| compound | symmetry | system | method | remark | result |
|---|---|---|---|---|---|
| Sr₂Zr₃O₈ | #12 | Sr self-interstitial (Srᵢ) | r2SCAN with HSE06 band edges | further charges may be stable | ε(+1/+2) − E_v 4.51 eV; E_c − ε(+1/+2) 0.99 eV |
| Ca₂RhCu₃ | #166 | dilute-limit Sc incorporation | r²SCAN | it replaces Ca | solution energy at the solubility limit 0.70 eV; volume difference relative to the pure host -5.4 Å³ per solute atom |